Computed values

formula; symmetry; case; method; remark; result
amorphous indium gallium oxide with an atomic In:Ga ratio of 2:1; -; O atom (bonded to 3 In and 1 Ga at 1.93 to 2.27 Å), pristine structure from quench run 8; r2SCAN with semicore states; "such values missed their lab check; a learned potential made the glass"; ¹⁷O C_Q -2.36 MHz
amorphous SiO2 (OSiMe3: 2.1 nm⁻², OH: 2.1 nm⁻²); -; "C atom (in C5H8O2; bonded to 2 C and O) of reacted acetylacetone (enol) (turned into C6H11O2 (with CH3 from the slab, on Si)), areal coverage of 0.69 per square nanometer"; PBEsol ΔSCF on r2SCAN+rVV10 geometries; "its lab check passed, but had no case like this; one small patch, and a learned potential made the glass; the surface is metastable, as it has a lower form; other products may be lower"; BE(C 1s) relative to E_vac of the surface prior to adsorption (single-line experimental calibration) 291.04 eV
vitreous InGaZnO4; -; reaction In-O + NH3 → In-NH2 + H-O of one molecule with one In-O bond, at one 2.13 Å bond picked as typical, with the attacked In bonded to 5 O, and the leaving O to 1 Ga, 2 Zn and 1 In at angles of 110°, 114° and 116° to the bond, at the transition state; r2SCAN+rVV10; "a learned potential made the glass; other bonds change too"; "Bader charge on In at the site of attack 1.89 e; Bader charge of the leaving oxygen -1.30 e; AIM charge on the nitrogen atom from the reactant molecule -1.45 e; q_Bader(transferred H) 0.60 e"
zincblende gallium phosphide; -; germanium dopant on a phosphorus site (Ge_{P}), charge 0, spin 1/2, about C1 symmetry, nucleus: P with 4 Ga at 2.36 to 2.39 Å, 3.8 Å from the atom with the most spin; r2SCAN on HSE06 geometries; sensitive to the k-mesh; atomic spin population (Voronoi partitioning) 0.054 electrons
pristine InP(110); -; "O atom (in CH3O; bonded to C, and to In of the surface) of the adsorbed product of the step MeOH → OMe* + H* (MeOH dissociates at a bond to H), areal coverage of 0.68 per square nanometer"; PBEsol ΔSCF on r2SCAN+rVV10 geometries; "its lab check passed, but had no case like this; the product may have lower forms"; BE(O 1s) relative to E_vac of the surface prior to adsorption (single-line experimental calibration) 534.70 eV
gas-phase dissociation Y(allyl)3⁻ → Y(allyl)2 + allyl⁻; -; -; ωB97M-V//ωB97X-D3(BJ); not checked against measurements; reaction energy for dissociation at 0 K 3.01 eV
the reaction Cu(dmap)2* → Cu(CH3N(CH3)CH2C(CH3)O)(dmap)* + H* on Al-terminated θ-CuAl2(001) precovered with 16.4 H per nm²; -; 1.83 nm² cell, dmap: 1-dimethylamino-2-propoxide; r2SCAN+rVV10//rev-vdW-DF2; "the same calculation in rev-vdW-DF2 missed its lab check on clean surfaces' barriers; the saddle has no imaginary mode on a rigid slab; the surface itself rearranges; the layer rearranges into a higher form than its reference, and a lower one may exist; may include a further rebuilding of the surface"; apparent activation barrier, referenced to the gas-phase reactant -2.31 eV
initially bare Si(111)-(2×2) adatom–rest-atom surface after adsorption of 2.0 HBr per nm²; -; removal of one surface atom as SiBr(g), simulation cell with a 1.53 nm² cross-section parallel to the surface; r2SCAN+rVV10; "not checked against measurements; a rebuilt layer, which a real surface needn't reach; an upper bound"; minimum removal energy over the sites sampled, any ligands coming from the surface 4.66 eV
amorphous gallium zinc oxide with an atomic Ga:Zn ratio of 1:5; -; "O atom (bonded to 4 Zn; 3.15 Å from the defect) at an O vacancy (charge +2; the missing O was bonded to 5 Zn; nearest metals Zn at 2.3 Å, Zn at 2.3 Å, Zn at 2.4 Å, Zn at 2.6 Å and Zn at 2.7 Å)"; r2SCAN; "not checked against measurements; a learned potential made the glass; includes a lasting rearrangement of the glass; without the cell's charged background, about 0.2 eV higher per unit of positive charge; with the core hole its sign may differ"; "O 1s binding energy shift in the initial-state approximation, relative to the O mean in the pristine film -0.22 eV; O 1s binding energy shift without final-state effects, relative to the same atom in the absence of the defect 0.32 eV"
cleavage of the Cd–Se bond by H3PO4 in water for the Cd(OH)(H2O)2-SeH cluster model of CdSe; -; extra explicit H2O: 3, etchant: 1 mol/L, path: alternative to lowest found, mechanism: metal binds incoming group first; ωB97M-V/C-PCM//B3LYP-D4; "this method missed its lab check; the metal has fewer neighbors than in many solids, so may react far more easily than its film; the metal may hold too few waters; ωB97M-V's barriers on metals are below measured ones"; Δ‡G at 25 °C (greatest increase from the reactants or any preceding local minimum) 50.2 kJ mol⁻¹
amorphous 1:4:1 indium-gallium-zinc oxide; -; "H atom (neighbours Ga at 1.70 Å (which has 5 O), Ga at 1.77 Å (5 O); nearest O at 2.20 and 2.30 Å) at an O vacancy with one H 3.7 Å away (charge 0; as H on metal; the missing O was bonded to 3 Ga; the metals nearest to the vacant site are Ga at 1.5 Å, Zn at 2.1 Å, Ga at 2.6 Å, Ga at 3.1 Å and In at 4.0 Å)"; HSE06 on r2SCAN geometries; "not checked against measurements; a learned potential made the glass; this form is never the stable one in HSE06"; "isotropic part of the ¹H hyperfine tensor 8.8 MHz; A_min(¹H) (hyperfine principal value of smallest magnitude) 7.1 MHz; ¹H A-tensor principal value (middle by absolute value) 8.2 MHz; largest-magnitude principal value of the ¹H hyperfine tensor 11.3 MHz"
solid Ba(C14H23)2(thf) (C14H23 has SMILES CC(C)c1cc(C(C)C)c(C(C)C)[cH-]1); -; molecular crystal, SG C2/c, 2 f.u./primitive cell, hypothetical packing modeled on the Sr analog; rev-vdW-DF2; "this method missed its lab check on differences between like compounds; this functional's sublimation energies depend on the pseudopotentials"; enthalpy of sublimation at 298 K 184.2 kJ mol⁻¹
amorphous 5:1:6 indium-gallium-zinc oxide; -; "In atom (bonded to 6 O; 3.80 Å from the defect) at an O vacancy with one H 3.2 Å away (charge -1; as H on metal; the missing O was bonded to 1 In, 1 Ga and 1 Zn; the metals nearest to the vacant site are In at 1.7 Å, In at 2.0 Å, In at 2.3 Å, Zn at 2.3 Å and Zn at 3.7 Å)"; r2SCAN; "not checked against measurements; a learned potential made the glass; the structure isn't a minimum in HSE06; metals trap two of the electrons, and in HSE06 such forms are almost never as stable as charge +1; without the cell's charged background, about 0.2 eV higher per unit of positive charge; with the core hole its sign may differ"; "In 1s binding energy shift in the initial-state approximation, relative to the In mean in the pristine film -0.32 eV; In 1s binding energy shift without final-state effects, relative to the same atom in the absence of the defect 0.03 eV"
gaseous MgCpPh; -; name: (cyclopentadienyl)(phenyl)magnesium; binary-encounter-Bethe (BEB) theory on G0W0 levels//ωB97X-D3(BJ); not checked against measurements; "k_ion (Maxwellian electrons, kBT = 2 eV) 1.4e-15 m³/s; k_ion (Maxwellian electrons, kBT = 3 eV) 9.2e-15 m³/s; k_ion (Maxwellian electrons, kBT = 5 eV) 5e-14 m³/s; k_ion (Maxwellian electrons, kBT = 10 eV) 2.3e-13 m³/s"
GaN (space group P63mc) with 1.39% Bi occupancy of the N sites (6.1×10²⁰ Bi atoms per cm³); -; periodic charge-neutral doping, pristine r2SCAN lattice constants; r2SCAN; not checked against measurements; "mean stress-free linear lattice strain 0.532 %; stress-free strain along c 0.569 %; eigenstrain perpendicular to the c axis 0.514 %; doping-induced linear strain coefficient β (ε = βN) 8.72 Å³; computed strain-induced band-gap shift (dopant lattice strain only) -0.109 eV"
4H-silicon carbide; -; sulfur–nitrogen complex (S_{C}–N_{i}), 4H polytype, charge +1, on the C site with 4 Si at 1.88 to 1.90 Å, atom: N with 1 C at 1.43 Å and 2 Si at 1.64 to 1.90 Å, part of the defect; PBEsol ΔSCF on r2SCAN geometries; such values missed their lab check; N 1s binding energy minus that of nitrogen substituting for carbon in charge state +1 -1.96 eV
[Sc(C2HO4)(H2O)5]²⁺ in aqueous solution; -; "distorted pentagonal bipyramidal, singlet, ligand bound by 2 carboxyl O, protonated at carboxyl O; ligand, in any protonation state: oxalate"; B3LYP-D4/C-PCM with no outer waters; -; "minimum Sc–O_carboxyl bond distance 2.128 Å; length of the longest scandium–carboxyl oxygen bond 2.261 Å; shortest Sc–O(water) distance 2.154 Å; greatest scandium–oxygen bond length to an aqua ligand 2.224 Å"
amorphous gallium zinc oxide with an atomic Ga:Zn ratio of 1:1; -; "O atom (bonded to 2 Ga and 1 Zn; 2.77 Å from the defect) at an O vacancy holding two H (charge 0; as two H on metals; the missing O was bonded to 2 Ga and 1 Zn; nearest metals Ga at 1.8 Å, Zn at 2.0 Å, Zn at 3.0 Å, Zn at 3.1 Å and Ga at 3.2 Å)"; r2SCAN; "not checked against measurements; a learned potential made the glass; includes a lasting rearrangement of the glass; with the core hole its sign may differ"; "O 1s binding energy shift in the initial-state approximation, relative to the O mean in the pristine film -0.18 eV; O 1s binding energy shift without final-state effects, relative to the same atom in the absence of the defect -0.10 eV"
MgO; Fm-3m; N on O's site next to N on O's site, charge -1, spin 1/2, about D2h symmetry, nucleus: Mg with 2 N at 2.09 to 2.10 Å and 4 O at 2.11 to 2.16 Å, 2.09 Å from the atom with the most spin, mean of 2 alike; HSE06; the isotropic part lacks core polarization; "²⁵Mg principal hyperfine coupling constant of smallest magnitude 8.77 MHz; principal value of A(²⁵Mg) with the second-largest magnitude 11.2 MHz; principal value of A(²⁵Mg) with the greatest magnitude 11.2 MHz"
molybdenum monocarbide; P-6m2; dissolved Rh, chemical potentials bounded by the elemental phases or spontaneous vacancy formation, competing compounds not considered; r2SCAN; not checked against measurements; "activation energy for interstitial diffusion at equilibrium under Mo-rich conditions, referenced to the most stable site 8.18 eV; activation energy for interstitial diffusion at equilibrium under C-rich conditions, referenced to the most stable site 8.61 eV"
Ru(Me-amd)2(CO)2 adsorbed on Ru(10-15) precovered with 17.7 Si per nm²; -; 1.69 nm² cell, Me-amd: N,N'-dimethylacetamidinate; rev-vdW-DF2; the layer is metastable; C–O bond length in the adsorbate 1.16 Å
gaseous Mo(PH3)⁻; -; sextet, in loosely held pieces, anion of: (phosphine)molybdenum; ωB97X-D3(BJ); -; "ZPVE 0.663 eV; lowest harmonic vibrational frequency 38 cm-1; ω_max (harmonic) 2447 cm-1"
an O vacancy near the interface of HfSiO4 on Si(001); -; 2.7 Å into the amorphous HfSiO4 from interface 1, the upper (001) face of Si against HfSiO4, total charge 0, reaction: the O vacancy + H2 → 2 H on its cations; HISS; "one path at one site in one model; an end point may not be fully relaxed; the path dips below its end; the end differs between HSE06 and r2SCAN; not checked against measurements"; reaction energy -0.93 eV
HfO2; Pca21; C on O's site next to F on O's site, charge +2, spin 1/2, on the O site with 3 Hf at a mean 2.10 Å and the O site with 3 Hf at a mean 2.10 Å, about C1 symmetry, nucleus: C with 1 O at 1.43 Å and 4 Hf at 2.17 to 2.85 Å, part of the defect and with the most spin; r2SCAN on HSE06 geometries; "the electron may be partly the host's own; in a test radical the isotropic part was over 25% off the all-electron value"; "¹³C Fermi contact term a 91.1 MHz; anisotropic ¹³C HFC A_aniso (A∥ = A_iso + 2A_aniso) 59.8 MHz"